Computed values

Q: What does r²SCAN give for Pt2Bi3Sb (No. 4)?
A: The bulk modulus K is 97 GPa.